decomposition of surface-bound MoBr₄ to surface-bound MoBr₃ and Br on Mo(110) with 23.2 coadsorbed B atoms per nm², 1.12 nm² surface supercell by rev-vdW-DF2 (remark: this method missed its lab check on clean surfaces' barriers; the clean surface's value is doubtful; no saddle was found on the path) -> difference in the proposed energy profile's maximum, precovered minus clean surface, with the gas phase as energy zero 4.87 eV